Rb2TlAs (P21/m) / r²SCAN + SOC / valence spin splitting 0.00 meV / valence spin splitting coefficient α 0.00 eV Å / conduction spin splitting 0.00 meV / conduction spin splitting coefficient α 0.00 eV Å
Cl₄IrNa (#12) / r²SCAN + SOC / valence spin splitting 0.00 meV / valence spin splitting coefficient α 0.00 eV Å / conduction spin splitting 0.00 meV / conduction spin splitting coefficient α 0.00 eV Å
H₅IrMg₃ (#5) / r²SCAN + SOC / valence spin splitting 0.00 meV / conduction spin splitting 0.00 meV
PS₂Se₂Y (#2) / r²SCAN + SOC / valence spin splitting 0.00 meV / valence spin splitting coefficient α 0.00 eV Å / conduction spin splitting 0.00 meV / conduction spin splitting coefficient α 0.00 eV Å
AlBaCl₅ (#15) / r²SCAN + SOC / valence spin splitting 0.00 meV / valence spin splitting coefficient α 0.00 eV Å / conduction spin splitting 0.00 meV / conduction spin splitting coefficient α 0.00 eV Å
AgHgPS4 (Pc) / r²SCAN + SOC / valence spin splitting 7 meV / valence spin splitting coefficient α 0.17 eV Å / conduction spin splitting 0.00 meV
NbF5 (Pnma) / r²SCAN + SOC / valence spin splitting 0.00 meV / valence spin splitting coefficient α 0.00 eV Å / conduction spin splitting 0.00 meV / conduction spin splitting coefficient α 0.00 eV Å
K₂O₁₂P₄Zn (#9) / r²SCAN + SOC / valence spin splitting 1 meV / conduction spin splitting 0.00 meV